Simulation summary

We ran DFT-r2SCAN on the (101) surface plane of ThSiSe (I4/mmm, No. 139) (outermost layer Se, subsurface Th) and found that its WF is 3.69 eV.